{"compound": "AlH₆O₆Sc", "space_group": "Pc, no. 7", "method": "r2SCAN+rVV10", "volume [Å³ per atom]": 8.4}
{"compound": "Ca₃Cl₂Cu₂O₄", "space_group": "I4/mmm, no. 139", "method": "r²SCAN", "volume [Å³ per atom]": 14.4}
{"compound": "MnIr3", "space_group": "P63/mmc", "method": "r²SCAN", "calculated band gap [eV]": 0.00}
{"compound": "Rb₂Te₅", "space_group": "C2/m, no. 12", "method": "HSE06", "calculated least direct gap [eV]": 1.25}
{"compound": "ferric orthophosphate", "space_group": "Pc, no. 7", "method": "r2SCAN+U", "density [g/cm³]": 2.58, "energy above competing phases [meV/atom]": 28, "experiment": "FePO4 (α, trigonal, P3121): density 3.05 g/cm³ (298 K, average of several determinations, X-ray crystal structure)"}
{"compound": "TaVCo", "space_group": "Cmcm", "method": "r²SCAN", "net magnetic moment [μB per atom]": 0.00}
{"compound": "Ca₅PbPd₂", "space_group": "I4/mcm, no. 140", "system": "NM calculation", "method": "r²SCAN", "calculated band gap [eV]": 0.00}
{"compound": "ClCsFH", "space_group": "Ima2, no. 46", "method": "r²SCAN", "volume [Å³ per atom]": 23.3}